Simulation summary

tetragonal WMoO$_6$ (P4/mmm) / DFT (PBEsol) (remark: doubtful) / density of states within about 0.2 eV of the Fermi level: 0.087 states/eV per atom
L12 Ag$_3$In, +3% axial strain in the [001] direction / DFT-LDA / density of states within about 0.2 eV of the Fermi level: 0.280 states/eV per atom / mean Fermi velocity: 12.17 10⁵ m/s
monoclinic Pt$_2$Pd$_3$RuSi$_3$ (Pm), -2.25% axial strain in the [100] direction / DFT (r2SCAN) / density of states within about 0.2 eV of the Fermi level: 0.379 states/eV per atom / energy relative to the unstrained cell: 3.150 meV/atom / uniaxial stress, positive in tension: -2.980 GPa
ZrW3Si4 (Pmm2) / DFT (PBEsol) / density of states within about 0.2 eV of the Fermi level: 0.428 states/eV per atom
tetragonal Ti$_2$Cd (I4/mmm) / TPSS / density of states within about 0.2 eV of the Fermi level: 0.694 states/eV per atom / mean Fermi velocity: 2.788 10⁵ m/s
orthorhombic Ca$_4$Bi$_2$PN (Amm2), at the lattice parameters of Sr$_4$Bi$_2$PN / r²SCAN+SOC / density of states within about 0.2 eV of the Fermi level: 0.232 states/eV per atom
TiSn2Se6 (R-3) / PBE+D3(BJ) / density of states within about 0.2 eV of the Fermi level: 0.425 states/eV per atom
trigonal Mo$_3$S$_4$Se$_2$ (P3m1) / DFT-LDA / density of states within about 0.2 eV of the Fermi level: 0.372 states/eV per atom